DFT results

Compound; Symmetry; Theory; Remark; Electron effective mass [m_e]
N5Sc3Y2; R3m; optPBE-vdW; doubtful; 0.93
Cd2O4Zr; Pbam; r²SCAN; -; 0.29
InGaAl2N4; P-42m; AM05; -; 0.20
Mg5Se4Te; R3m; r²SCAN; -; 0.22
BaCaOSe; P63mc; HSE06; -; 0.33
Pb2S4Si; Ama2; r²SCAN; -; 0.94
BeMg2SeTe3Zn; Amm2; r²SCAN; -; 0.19
Ga4S4TeSe; Imm2; mTASK; -; 0.57